DFT results

compound	space group	functional	result
Pt2La3CaSi2	#6	PBEsol	average distance between Ca and its 7 nearest neighbours 3.153 angstrom; average distance between La and its 7 nearest neighbours 3.152 angstrom
SrCaZn2O4	Pmn21	r2SCAN	average distance between Ca and its 7 nearest neighbours 2.481 angstrom